DFT results

compound & system & method & remark & calculated HOMO–LUMO gap at Γ of the initial molecule-free cell [eV] & calculated E_g(Γ) of the cell in the reactant complex [eV] & calculated cell bandgap at the Γ point after the reaction [eV] \\
\hline
non-crystalline sp² BN & reaction B-N + NH3 → B-NH2 + H-N of one molecule with one B-N bond, at one 1.48 Å bond picked for a low transition state, with the attacked B bonded to 3 N, and the leaving N to 3 B at angles of 102° and 143° to the bond & r2SCAN+rVV10 & the glass is a bond-switching model & 2.60 & 2.53 & 2.72 \\